First-principles data

cubic Laves phase PrMg₂ | DFT-r2SCAN | Pr 5d PDOS per atom integrated over occupied states 2.8 | centroid of the occupied Pr 5d PDOS (E_F = 0) -1.12 eV
MgIn₂Ge in P4/mmm, #123 | DFT-r2SCAN | Ge 4p PDOS per atom integrated over occupied states 2.8 | centroid of the occupied Ge 4p PDOS (E_F = 0) -2.98 eV
MoPt₂ in Cmcm, #63 | DFT-r2SCAN | Mo 4d PDOS per atom integrated over occupied states 5.2 | centroid of the occupied Mo 4d PDOS (E_F = 0) -3.30 eV | Pt 5d PDOS per atom integrated over occupied states 8.8 | centroid of the occupied Pt 5d PDOS (E_F = 0) -4.27 eV
C₁₃H₁₅ClO₇ in P1, #1 | r2SCAN+rVV10 | C 2p PDOS per atom integrated over occupied states 2.5 | barycentre of the filled part of the C 2p band referenced to the valence band edge E_v -6.16 eV | H 1s PDOS per atom integrated over occupied states 0.6 | barycentre of the filled part of the H 1s band referenced to the valence band edge E_v -6.80 eV | O 2p PDOS per atom integrated over occupied states 4.5 | barycentre of the filled part of the O 2p band referenced to the valence band edge E_v -5.37 eV
C15H15NO8 in P-1 | r2SCAN+rVV10 | C 2p PDOS per atom integrated over occupied states 2.6 | barycentre of the filled part of the C 2p band referenced to the valence band edge E_v -4.98 eV | H 1s PDOS per atom integrated over occupied states 0.7 | barycentre of the filled part of the H 1s band referenced to the valence band edge E_v -5.35 eV | O 2p PDOS per atom integrated over occupied states 4.4 | barycentre of the filled part of the O 2p band referenced to the valence band edge E_v -3.87 eV
C₂₂H₃₀N₁₂O₈Zn in P-1, #2 | r2SCAN+rVV10 | N 2p PDOS per atom integrated over occupied states 3.4 | barycentre of the filled part of the N 2p band referenced to the valence band edge E_v -4.47 eV | H 1s PDOS per atom integrated over occupied states 0.6 | barycentre of the filled part of the H 1s band referenced to the valence band edge E_v -5.72 eV
Mn₂NiIn in F-43m, #216 | DFT-r2SCAN | In 5p PDOS per atom integrated over occupied states 3.0 | centroid of the occupied In 5p PDOS (E_F = 0) -3.36 eV
Ca2BiFeO6 in C2/m | r2SCAN+U | Bi 6s PDOS per atom integrated over occupied states 0.9 | barycentre of the filled part of the Bi 6s band referenced to the valence band edge E_v -9.36 eV | Bi 6p PDOS per atom integrated over occupied states 1.1 | barycentre of the filled part of the Bi 6p band referenced to the valence band edge E_v -4.52 eV | Fe 3d PDOS per atom integrated over occupied states 5.6 | barycentre of the filled part of the Fe 3d band referenced to the valence band edge E_v -5.80 eV
NbRhTe₅ in Cmcm, #63 | r2SCAN+rVV10 | Te 5p PDOS per atom integrated over occupied states 4.1 | centroid of the occupied Te 5p PDOS (E_F = 0) -2.95 eV
La₅Zn₅Ga₂ in C2/m, #12 | DFT-r2SCAN | La 5d PDOS per atom integrated over occupied states 2.5 | centroid of the occupied La 5d PDOS (E_F = 0) -1.51 eV | La 4f PDOS per atom integrated over occupied states 0.1 | centroid of the occupied La 4f PDOS (E_F = 0) -1.04 eV | Zn 3d PDOS per atom integrated over occupied states 9.9 | centroid of the occupied Zn 3d PDOS (E_F = 0) -7.20 eV
BaPb₂Sb₂ in R-3m, #166 | r2SCAN+rVV10 | Ba 5p PDOS per atom integrated over occupied states 6.0 | centroid of the occupied Ba 5p PDOS (E_F = 0) -14.02 eV | Pb 6s PDOS per atom integrated over occupied states 1.8 | centroid of the occupied Pb 6s PDOS (E_F = 0) -8.48 eV | Pb 6p PDOS per atom integrated over occupied states 2.1 | Sb 5s PDOS per atom integrated over occupied states 1.7
V₅Mo₄Cr₂ in P-1, #2 | DFT-r2SCAN | V 3d PDOS per atom integrated over occupied states 3.9 | centroid of the occupied V 3d PDOS (E_F = 0) -1.43 eV | Mo 4d PDOS per atom integrated over occupied states 5.3 | centroid of the occupied Mo 4d PDOS (E_F = 0) -2.49 eV | Cr 3d PDOS per atom integrated over occupied states 5.1 | centroid of the occupied Cr 3d PDOS (E_F = 0) -1.87 eV